Computed values

compound; system; functional; remark; result
As in place of Si at the CoSi(001) (B20) / TiN(111) (Ti-terminated) coincidence interface; most open Si site, solute density 1/1.15 nm⁻², coincidence cell 6:15, twist 0°, ε(TiN) = 1.5%, -2.4%; r²SCAN; "not checked against measurements; an idealized interface, with no sites tried inside the TiN; the host has moments that may be an artifact; the interface was relaxed in a higher electronic state"; segregation energy from a substitutional site in bulk CoSi (negative if bound) -0.87 eV
Si substituting for Co at the B20 CoSi(001)/O-terminated α-quartz SiO2(0001) coincidence interface; antisite replacing Co, d = 1.8 Å from the interface plane, antisite density 1/1.54 nm⁻², coincidence cell 8:7, twist 0°, ε(SiO2) = 2.9%, 1.8%; r²SCAN; "not checked against measurements; an idealized interface, with no sites tried inside the SiO2; the partner has distorted; the host has moments that may be an artifact; the interface was relaxed in a higher electronic state"; segregation energy from a substitutional site in bulk CoSi (negative if bound) -2.85 eV
S substituting for Si at the coincidence interface of B20 CoSi(001) with Ru(0001); one solute per 0.96 nm² of interface, lattice-matched at 5:15 surface cells with a 11.6° twist, mismatch strain of 2.5% and -1.4% taken up by Ru; GGA-PBEsol; "not checked against measurements; an idealized interface, with no sites tried inside the Ru; the interface was relaxed in a higher electronic state"; segregation energy from a substitutional site in bulk CoSi (negative if bound) (most stable site) -1.09 eV
Cl substituting for Si at the coincidence interface of B20 CoSi(001) with Ti(0001); one solute per 1.15 nm² of interface, lattice-matched at 6:15 surface cells with a 0° twist, mismatch strain of 3.4% and -0.5% taken up by Ti; RPBE; "not checked against measurements; an idealized interface, with no sites tried inside the Ti; the partner has distorted; a lower structure may exist; a lower, rearranged form isn't counted; the interface was relaxed in a higher electronic state; the solute relaxes over 1 Å off that site"; segregation energy from a substitutional site in bulk CoSi (negative if bound) (most stable site) -3.25 eV